Computed values

* ScBeSi (scandium beryllium silicide) in P6̄m2: derived from the RPA on formation and cohesion (on PBEsol's orbitals) heat of formation per weight by the RPA 2.122 kJ/g
* YScB₄ (yttrium scandium boride) in P6/mmm: derived from the RPA on formation and cohesion (on PBEsol's orbitals) heat of formation per weight by the RPA 2.479 kJ/g